Computed values

- Sn4SeS3 (P1): rev-vdW-DF2 mixing enthalpy with respect to Cmc21 SnS and Cmc21 SnSe 4.750 meV/atom
- tetragonal ordered Sn0.4Ge0.6 (#80), neutral Sn-on-Ge antisite (Sn_Ge) (next to 3 Ge and 1 Sn), in the tin-rich limit, using a cell of 30 atoms: DFT (LDA) (remark: doubtful: it includes the strain energy of another functional's geometry) formation enthalpy -0.05 eV
- TaMoS2Se2 (P3m1), I substituting for Se (site 1 of 4), 1 in 12: DFT-r2SCAN (remark: doubtful: it includes the strain energy of another functional's geometry) substitution energy E_sub 1.49 eV
- Hf3NiGe2 (Pnma), (001) surface, 10.2 Å film: PBEsol+DMFT calculated bandgap energy 0.00 eV